DFT results

Ga2Co3Ge2 [#71]; PBEsol; atomic volume: 13 Å3/atom